| crystal | space group | theory | remark | result |
|---|---|---|---|---|
| MgTiO3 | P-1 | r²SCAN shifted to the HSE06 gap | - | RI at 589 nm (35° from the c axis) 1.73; refractive index for 589 nm light polarised at an angle of 46° to the b-axis 1.82; refractive index for 589 nm light polarised at an angle of 45° to the b-axis 1.92 |
| Ti$_5$Mn$_4$Ir | P4/mmm | DFT (r2SCAN) | - | average Bader volume per Ti atom 9.9 Å3; average Bader volume per Mn atom 16.7 Å3; average Bader volume per Ir atom 21.1 Å3 |
| tetragonal AgHfNTi2 | P4/mmm, no. 123 | DFT (r2SCAN) | - | CIE L* 76; CIELAB a* 2; b* value -3; C* 4 |
| Nb$_6$ZnIn | Cmmm | DFT (r2SCAN) | - | spectral width of the hyperbolic regime 0.00 eV; interband ε$_2$ averaged over 800–2500 nm 46 |
| Sr2RuGa | R3m | r²SCAN+rVV10 | - | bulk modulus 30 GPa |
| RhZnIn | P-62m | DFT (r2SCAN) | - | ε$_2$ at 3 eV excluding the intraband (Drude) term 9.5; ε$_2$ at 5 eV excluding the intraband (Drude) term 11 |
| CoNi$_6$Rh | P4/mmm | DFT (r2SCAN) | metallic, and in good metals electrons carry most of the heat | ratio of bulk modulus to shear modulus 2.14; longitudinal acoustic velocity 6.08 km/s; transverse sound velocity 3.26 km/s; mean sound speed 3.64 km/s; Debye temperature T$_D$ 486 K; minimum phonon thermal conductivity 1.4 W/m·K |
| Mn$_2$NbAl | P4/mmm | DFT (r2SCAN) | - | ε$_2$ at 3 eV excluding the intraband (Drude) term 19; ε$_2$ at 5 eV excluding the intraband (Drude) term 10 |
| Pb2ZnF6 | P42/ncm | DFT (r2SCAN) | - | conduction-band effective mass parallel to the ab plane 0.77 m_e; m$_e$* along c 0.81 m_e |
| Cs$_2$PbUS$_4$ | P2/m | hybrid DFT (HSE06) | - | theoretical direct band gap 2.54 eV |
| BaPr$_2$Sc$_2$O$_7$ | P4$_2$/mnm | DFT (r2SCAN) | - | electron DOS effective mass 1.2 m_e; electron effective density of states (Nc) at 300 K 3.4e+19 cm⁻³; energy separation between the two lowest conduction bands 0.00 eV; effective mass of holes 7.3 m_e; effective hole mass for density of states calculations 10 m_e; effective density of states for holes at T = 300 K 7.9e+20 cm⁻³ |
| Sr$_5$In$_4$Bi$_5$ | P4nc | r²SCAN+rVV10 | - | density of states at the Fermi level with spin-orbit coupling 0.43 per eV per atom |
| Na$_4$NiMn$_3$S$_8$ | R$\bar{3}$m | DFT (r2SCAN) | - | Drude plasma frequency 1.77 eV; √⟨v_F²⟩ 2.92 ×10⁵ m/s; ρλ 49.0 ×10⁻¹⁶ Ω m²; plasma frequency along the direction where it is lowest 1.00 eV; largest intraband plasma frequency 2.05 eV; resistivity–mean free path product along the best axis 37.2 ×10⁻¹⁶ Ω m² |
| Ba$_2$Pd$_3$Bi$_5$ | Ibam | r²SCAN+rVV10 | - | density of states at the Fermi level with spin-orbit coupling 0.42 per eV per atom |
| ErTmAg$_2$S$_4$ | P2/m | r²SCAN+rVV10 shifted to the HSE06 gap | - | refractive index in the long-wavelength limit 2.56; optical dielectric constant 6.56; n at 589 nm 2.71; long-wavelength refractive-index anisotropy 0.093; 589 nm birefringence 0.127; Abbe value 14 |
| Y$_4$InTe$_2$ | Cmcm | r²SCAN+rVV10 | - | occupation n_5s per Te atom 1.6; occupied Te 5s band center relative to the Fermi level -12.75 eV; occupation n_5p per Te atom 4.4; occupied Te 5p band center relative to the Fermi level -4.45 eV |